DFT results

monoclinic CdV₂Te₄ (space group No. 12), on the lattice of MgV2Te4 by r2SCAN meta-GGA → min. optical phonon freq. at Γ (imag. as negative) 54.42 1/cm